First-principles data

According to HSE, a neutral Ti-on-Hf antisite (site 3 of 3) in W$_3$Ti$_2$Hf$_3$C$_4$ (space group #156) (simulation box of 48 atoms) (remark: doubtful: the cells may differ in a second way, such as a distortion that only some of them made, so their differences needn't come from the stated change) has a density of electronic states g(E) within roughly 0.4 eV on either side of the Fermi level of 0.476 states/eV per atom.
According to r2SCAN+D3(BJ), IrCu$_2$Br$_6$ (space group #148) has a density of electronic states g(E) within roughly 0.4 eV on either side of the Fermi level of 0.644 states/eV per atom, an electron spin polarization in an energy window around E$_F$ of -64.22 % and a largest atomic spin magnetic moment of 0.285 μB.
According to BLYP, WRh$_2$O$_6$ (space group #136) has a density of electronic states g(E) within roughly 0.4 eV on either side of the Fermi level of 0.302 states/eV per atom.
At the HSE level, a neutral N vacancy in Mn3AgN (space group P-4m2) (30-atom cell) shows a density of electronic states g(E) within roughly 0.4 eV on either side of the Fermi level of 0.266 states/eV per atom, a total spin moment m$_s$ of the cell of 0.001 μB and a largest atomic spin magnetic moment of 3.993 μB.
At the r²SCAN level, Pd$_4$Pt$_5$IrSi$_5$ (space group #5) (dopants on nearby sites) shows a density of electronic states g(E) within roughly 0.4 eV on either side of the Fermi level of 0.314 states/eV per atom.
According to TM, Sn substituting for C (site 6 of 8) in W3Si5C8 (space group Pm) (1 in 16) (remark: doubtful: the cells may differ in a second way, such as a distortion that only some of them made, so their differences needn't come from the stated change) has a density of electronic states g(E) within roughly 0.4 eV on either side of the Fermi level of 0.312 states/eV per atom.
According to HSE06+D3(BJ), a neutral Zn monovacancy in ZnC (space group #164) (simulation box of 36 atoms) has a density of electronic states g(E) within roughly 0.4 eV on either side of the Fermi level of 0.138 states/eV per atom.
According to MS-B86bl, a neutral Sn-on-Nb antisite (site 1 of 2) in SnHfNb2S8 (space group P2/m) (24-atom cell) has a density of electronic states g(E) within roughly 0.4 eV on either side of the Fermi level of 0.369 states/eV per atom.
According to optB88-vdW, Pt$_2$Nb (space group #71) has a density of electronic states g(E) within roughly 0.4 eV on either side of the Fermi level of 0.564 states/eV per atom.
At the HSE level, CuBaTe$_2$ (space group #129) shows a density of electronic states g(E) within roughly 0.4 eV on either side of the Fermi level of 0.214 states/eV per atom.
According to GGA-PBEsol, P at the Te position (site 1 of 3) in La$_2$SbTe$_3$ (space group #129) (x_P = 8.33%) has a density of electronic states g(E) within roughly 0.4 eV on either side of the Fermi level of 0.282 states/eV per atom.
At the r²SCAN level, a neutral Ni-on-Hf antisite (14-fold site) in NiHf$_6$Te$_2$ (space group #157) (simulation box of 27 atoms) shows a density of electronic states g(E) within roughly 0.4 eV on either side of the Fermi level of 0.573 states/eV per atom.
According to HSE, Lu at the Y position in YMg$_2$ (space group #141) (1/8 substitution) has a density of electronic states g(E) within roughly 0.4 eV on either side of the Fermi level of 0.692 states/eV per atom.
At the HSE level, Au$_2$Ti (space group #139) shows a density of electronic states g(E) within roughly 0.4 eV on either side of the Fermi level of 0.316 states/eV per atom, an electron spin polarization in an energy window around E$_F$ of 30.36 % and a largest atomic spin magnetic moment of 0.732 μB.
According to HISS, Pt$_3$Ge$_2$ (space group #63) has a density of electronic states g(E) within roughly 0.4 eV on either side of the Fermi level of 0.286 states/eV per atom.
At the r²SCAN level, Pb at the In position (3-fold site) in In$_5$Ba$_3$ (space group #194) (1/20 substitution) shows a density of electronic states g(E) within roughly 0.4 eV on either side of the Fermi level of 0.467 states/eV per atom.